Computed values

DFT-r2SCAN predicts that a (110) film of RuPtNi2Al2 (about 8 Å thick, with Ag for the outermost Al) (remark: doubtful) has a workfunction of 4.8 eV.
DFT-HSE06 gives a (11-20)-oriented surface of rhombohedral Al2Pt4LaMg (R-3m) (8.6 Å film) a workfunction of 4.2 eV.
DFT-HSE06 predicts that the (010) surface of LaCo2Zn5 (Immm) (10.8 Å film) has a workfunction of 3.8 eV.
DFT-r2SCAN predicts that the (10-10) surface of La3FeGa3Ge2 (P-62m) (6.2 Å film) has a workfunction of 3.3 eV.
AM05 gives a (100) film of BaCoSi2 (about 10 Å thick (on the ordered crystal's own axes), with Sr for the outermost Ba) a workfunction of 3.0 eV.
r2SCAN+rVV10 gives a (100)-oriented surface of orthorhombic Ni2SrSi (Pmmn) (4.0 Å film) a workfunction of 3.4 eV.
SOGGA gives a (10-10)-cut slab of SnIn2Rh2 (about 8 Å thick (on the ordered crystal's own axes), with Al for the outermost In) a workfunction of 4.5 eV.
DFT-r2SCAN predicts that a (010)-oriented surface of orthorhombic Pd2CoHf6 (Amm2) (20.6 Å film) has a workfunction of 4.2 eV.
DFT-PBEsol predicts that the (100) surface of LaIrRhSnP (P4/nmm) (6.2 Å film) has a workfunction of 4.0 eV.
DFT-HSE06 predicts that a (110)-oriented surface of monoclinic InCuPd4 (C2/m) (10.4 Å film) has a workfunction of 4.7 eV.
BEEF-vdW gives a (11-20)-oriented surface of rhombohedral CuNi2Co (R-3m) (4.9 Å film) a workfunction of 4.6 eV.
r2SCAN+rVV10 predicts that a 2D form of orthorhombic MnCuYTe3 (Cmcm) (1 layer) has a workfunction of 4.6 eV.
BLYP gives a (100)-cut slab of MoV2Nb8 (about 8 Å thick (on the ordered crystal's own axes), with W for the outermost V) a workfunction of 3.8 eV.
vdW-DF3-opt1 gives a (010)-oriented surface of orthorhombic TcP3 (Pnma) (4.6 Å film) a workfunction of 4.5 eV.
TASK predicts that a (110)-oriented surface of cubic GdMg3 (Fm-3m) (7.7 Å film) (remark: not the ground state) has a workfunction of 3.4 eV.
r2SCAN+rVV10+SOC predicts that a (101)-oriented surface of tetragonal Sn2Ni4Ca (I4/mcm) (13.6 Å film) has a workfunction of 4.0 eV.
DFT-r2SCAN predicts that a (0001)-oriented surface of D019 SnTi3 (P63/mmc) (4.7 Å film) has a workfunction of 4.3 eV.
DFT-HSE06 predicts that a (100)-oriented surface of tetragonal Rb3O4F (I4/mmm) (10.1 Å film) has a workfunction of 4.1 eV.
DFT (LDA) predicts that the (010) surface of Y2Cu2Ga (C2/c) (5.4 Å film) has a workfunction of 2.8 eV.
DFT-HSE06 gives the (100) surface of HfAg3 (P4/nmm) (6.4 Å film) a workfunction of 3.6 eV.
WC gives a (110)-oriented surface of orthorhombic FeHfB4 (Cmmm) (11.1 Å film) a workfunction of 5.2 eV.
DFT-HSE06 predicts that a (001)-oriented surface of tetragonal CuAu8 (I4/mmm) (7.9 Å film) (remark: doubtful) has a workfunction of 4.9 eV.
DFT-PBEsol gives a (110)-oriented surface of cubic AlAuTi (F-43m) (12.8 Å film) a workfunction of 4.1 eV.
BEEF-vdW predicts that the (100) surface of MgScHf (P4/nmm) (11.1 Å film) has a workfunction of 3.4 eV.
r2SCAN+SOC predicts that a (110)-oriented surface of tetragonal Zn3Ti2Hf (P4/mmm) (8.9 Å film) has a workfunction of 4.2 eV.
HISS+SOC gives a (100)-oriented surface of tetragonal Sn3RhLa (I4mm) (4.7 Å film) a workfunction of 4.4 eV.
N12-SX gives a (110)-cut slab of IrYCa (about 7 Å thick, with Mg for the outermost Ca) (remark: doubtful: this k-mesh is coarse for a metal) a workfunction of 3.2 eV.
DFT-HSE06 predicts that the (100) surface of LaPtGa3 (I4mm) (8.7 Å film) has a workfunction of 3.9 eV.
DFT-HSE06 gives a (010)-oriented surface of orthorhombic PdTa4 (Fmmm) (9.0 Å film) a workfunction of 4.7 eV.
DFT-r2SCAN gives a (101) film of GdCo2B2 (about 10 Å thick, with Pt for the outermost Co) a workfunction of 5.2 eV.
HISS predicts that the (110) surface of Zr4NiZn3 (P4/mmm) (4.6 Å film) has a workfunction of 3.8 eV.
DFT-r2SCAN predicts that a (110)-oriented surface of cubic AuPtScMg (F-43m) (6.9 Å film) has a workfunction of 3.9 eV.